- CaCdF4 (R-3m, rhombohedral), neutral F vacancy defect (next to 3 Ca and 1 Cd), 24 atoms per supercell: DFT (PBEsol) computed widest gap near the Fermi level 3.774 eV, computed gap between filled and empty levels 0.000 eV